Simulation summary

* monoclinic hafnium(IV) oxide (P2_1/c, monoclinic), Ta–In complex (Ta_Hf–In_Hf), charge -1, spin 1/2, about C1 symmetry, nucleus: O with 1 Ta at 2.02 Å and 2 Hf at 2.07 to 2.12 Å, 2.02 Å from the atom with the most spin: r²SCAN on HSE06 geometries (remark: in a test radical the isotropic part was over 25% off the all-electron value) ¹⁷O A_iso 0.67 MHz, anisotropic part b of the ¹⁷O hyperfine interaction (A∥ = a_iso + 2b) -2.66 MHz
* alpha-Al2O3 (R-3c), Ga on Al's site next to La on Al's site, charge +2, spin 1, about C1 symmetry, nucleus: O with 4 Al at 1.87 to 2.24 Å and 1 O at 2.11 Å, 7.3 Å from the atom with the most spin: PBEsol on HSE06 geometries ¹⁷O A_iso -15.8 MHz, anisotropic part b of the ¹⁷O hyperfine interaction (A∥ = a_iso + 2b) -33.9 MHz, ¹⁷O quadrupolar coupling constant C_Q -6.16 MHz, integrated spin magnetization in the atom's Voronoi volume 0.422 electrons